Simulation summary

Crystal & Space group & Case & Method & Remark & Result \\
\hline
In2Ga3PAs4 & Cm & - & PBEsol & - & calculated gap between the highest occupied and lowest unoccupied levels 0.126 eV \\
ZrHf3C2N2 & R3m, no. 160 & point defect Si_{C} (next to 3 Hf and 3 Zr), 1 in 8 & r²SCAN+D3(BJ) & - & substitution energy 4.18 eV \\
Co5Fe(110) slab & P4/mmm, no. 123 & 3.5 Å film & vdW-DF-C09 & - & mean density of states in a window of roughly ±0.2 eV centred on E_F 1.372 states/eV per atom; spin polarization P close to the Fermi level -70.14 %; maximum site-projected spin moment 2.891 Bohr magnetons \\
ZnZrSc2 & - & slab model of the (110) surface, about 9 Å thick (on the ordered crystal's own axes), with Al for the outermost Sc & HSE06 & doubtful & mean density of states in a window of roughly ±0.2 eV centred on E_F 0.417 states/eV per atom \\